| formula | space group | case | functional | remark | result |
|---|---|---|---|---|---|
| (-111)-oriented monoclinic HfO2 after surface hydroxylation (2.3 × 10¹⁴ terminal and 2.3 × 10¹⁴ bridging OH groups/cm²) | - | surface Hf atom (bonded to 6 O, and to O of the adsorbate; 1.8 Å below the adsorbate-free surface's top heavy atom) beside intact adsorbed iPrOH, θ = 0.76 nm⁻² | r2SCAN ΔSCF on r2SCAN+rVV10 geometries | its lab check passed, but had no case like this; its calibration, in a metal, may not carry over; less sure for a transition metal in a compound | binding energy E_b of the hafnium 4f7/2 level with respect to the vacuum level of the surface without adsorbates (calibrated to one measured line) 21.49 eV |
| 4H-SiC | - | point defect Mn_Si, 4H polytype, charge +1, spin 1, on the hexagonal site of Si, about C3v symmetry, nucleus: C with 4 Si at 1.87 to 1.90 Å, 3.61 Å from the atom with the most spin, mean of 3 alike | PBEsol on HSE06 geometries | may be spin-contaminated | isotropic HFCC for ¹³C 0.78 MHz; dipolar ¹³C hyperfine coupling constant T (A∥ = a_iso + 2T) 0.50 MHz; net unpaired spin inside the atomic Voronoi polyhedron 0.001 electrons |
| the gas-phase dissociation AlMe(OMe)2 → Al(OMe)2 + CH3 | - | - | ωB97M-V//ωB97X-D3(BJ) | not checked against measurements | ΔE_diss(0 K) 3.72 eV |
| MoO2Br2 on H-precovered Mo(321) (10.8 H/nm²) | - | surface cell area 1.11 nm² | r2SCAN+rVV10//rev-vdW-DF2 | the same calculation in rev-vdW-DF2 missed its lab check on clean surfaces; it may split as it lands; a ligand has nearly left the adsorbed molecule | energy of adsorption (negative = exothermic) -5.62 eV |
| one adsorbed copper atom on a dimerized Si(100)-(2×1) surface whose dimer atoms each carry a single fluorine atom | - | including reactive configurations with the surface | r2SCAN+rVV10 | this method missed its lab check; an atom lies within the surface; it reacts with the surface, and a lower structure may well be missing | energy gain on adsorption of an isolated atom, E(slab) + E(free atom) − E(adatom/slab) 2.39 eV |
| wurtzite AlN co-doped with Zn (8.33% of cation sites) and Ti (8.33% of cation sites) | - | (0001) thin film under +3% biaxial strain, one quasirandom Al40Zn4Ti4N48 supercell | r2SCAN | not checked against measurements | piezoelectrically stiffened longitudinal sound velocity along the c axis 9.31 km s⁻¹ |
| missing O atom near the interface of SiO2 with 4H-SiC(11-20) | - | at a depth of 4.0 Å in amorphous SiO2 from interface 2, 2-fold coordinated by Si | r2SCAN | one site in one model; a metastable level in HSE06; not converged with the cell's size; the same calculation in HSE06 missed its lab check | E(+2/+1) − E_V in terms of the 4H-SiC valence band edge 0.60 eV |
| solid Nb(acac)(OMe)4 | - | molecular crystal, space group Pbca, 8 formula units per primitive cell, hypothetical packing copied from the Ta analogue | PBE0-D4//rev-vdW-DF2 | the same calculation in rev-vdW-DF2 missed its lab check on differences between like compounds | electronic energy change on sublimation (no vibrational terms) 107.8 kJ/mol; estimated sublimation enthalpy ΔH_sub at 298 K (static ΔE_sub − 2RT) 102.9 kJ/mol; D4 contribution to ΔE_sub (static) 105.0 kJ/mol |
| reaction RuCl(NH2)(g) → Ru(NH2)(g) + Cl(g) | - | - | B2GP-PLYP-D3(BJ)//ωB97X-D3(BJ) | not checked against measurements | ΔE_diss(0 K) 4.08 eV |
| polar orthorhombic (Pca21) HfO2 with La on 6.25% of the cation sites and Nb on 6.25% of the cation sites | - | zero external stress, single Hf28La2Nb2O64 SQS cell, concerted ferroelectric switching via tetragonal geometry | r2SCAN+rVV10 | the tetragonal structure is distorted | cell volume per cation at the saddle point 34.00 Å^3; calculated band gap (at the transition state) 3.7 eV |
| aqueous oxidation of the Ge-Ge bond of Ge(GeH3)(SiH3)(OH)-GeH3 (a cluster model of SiGe) by HO2⁻ | - | microsolvated by 3 additional waters, 1 mol/L etchant, concerted oxidation | ωB97M-V/SMD//B3LYP-D4 | this method missed its lab check; ωB97M-V's barriers for Ge and SiGe are far above those from measured etch rates | ΔG‡(25 °C, largest rise from reactants or any earlier minimum) 82.3 kJ/mol; lg(k/s⁻¹) per bond from Eyring theory at 25 °C and c(etchant) = 1 mol/L -1.6; log10 of the bimolecular Eyring rate constant per bond (L mol⁻¹ s⁻¹, 25 °C, dilute limit) -1.6 |
| bare NiSi(010), in the setting Pnma, whose b is the shortest axis | - | Br atom (bonded to Si, and to Ni of the surface) of intact adsorbed SiBr4, coverage 0.89 per nm² | r2SCAN ΔSCF on r2SCAN+rVV10 geometries | not checked against measurements; the thin slab distorts; the surface is metastable, as it has a lower form; at best metastable, as a reacted form is lower | Br 3d5/2 core-electron binding energy shift (ΔCEBE) relative to Br bound to Si in an isolated SiBr4 molecule once the adsorbate-free substrate's work function is added -1.29 eV; Br 3d5/2 CLS in the initial-state approximation, relative to Br bonded to Si in gas-phase SiBr4, after addition of the adsorbate-free slab's work function 1.06 eV; final-state term of ΔBE(Br 3d5/2) vs. Br bonded to Si in gas-phase SiBr4, after adding the work function Φ of the adsorbate-free surface -2.35 eV |
| aqueous conversion of [LaF4(H2O)3]⁻ (distorted pentagonal bipyramidal, singlet) to [LaF4(H2O)]⁻ (trigonal bipyramidal, singlet) | - | reaction balanced with liquid water | ωB97M-V/SMD//B3LYP-D4 with no outer waters | not checked against measurements | standard Gibbs energy difference (products − reactants) at 25 °C -12.9 kJ/mol |
| α-GeTe | R3m | interstitial B | DD-RSH-CAM | a lower state may be missing; spin-orbit coupling matters here, and is left out; a charge may not be stable; this method missed its lab check | trap level E_t − E_v (2-/3-) 0.34 eV; trap depth E_c − E_t (2-/3-) 0.20 eV |
| p(2×2)-O/Ir(111) (0.25 ML, fcc hollow) | - | surface Ir atom (bonded to 9 Ir, and to C of the adsorbate; 1.2 Å below the adsorbate-free surface's top heavy atom) beside the adsorbed product of the step RuCp2 → Ru(C5H5)* + C5H5*, θ = 0.98 nm⁻² | r2SCAN on r2SCAN+rVV10 geometries | the product may have lower forms | ground-state Bader charge of Ir 0.11 e; Bader charge on core-ionised Ir, counting the hole's positive charge -0.07 e |
| bare Ru(0001) | - | reaction [C4H9N]H* + Hf(NMe2)4 → [C4H9N]Hf(NMe2)3* + HNMe2 (Hf(NMe2)4 = tetrakis(dimethylamido)hafnium) at a full inhibitor layer of butylamine (bound by BuNH2 → C4H10N* + ½ H2; 2.5 per nm²), 1.57 nm² cell | r2SCAN+rVV10 | an unconfirmed saddle | Bader charge on the reacting H atom in the transition state 0.48 e; Bader charge on the reacting Hf atom in the transition state 2.47 e |